## β-Ga2O3 (C2/m) with Mn on 8.33% of the Ga sites (3.2×10²¹ cm⁻³), periodic array of neutral dopants, site beside 6 O, at the undoped r2SCAN lattice, site symmetry m, no spin-orbit coupling
TASK on r2SCAN geometries results
remark: not checked against measurements; another form is close in energy, and other methods may prefer it
calculated mean energy of the second-lowest majority-spin impurity band in the gap above the valence band edge: 2.45 eV
calculated lower band edge of the next-to-lowest majority-spin impurity band in the gap, above EV: 2.26 eV
calculated second-lowest majority-spin in-gap impurity band, top above E_VBM: 2.55 eV
occupation fraction of the 2nd-lowest majority-spin gap-state band: 0.0 %
percentage of the second-lowest majority-spin gap impurity band residing on the Mn atom: 61 %
weight of the second-lowest majority-spin in-gap impurity band on the atoms neighboring Mn: 31 %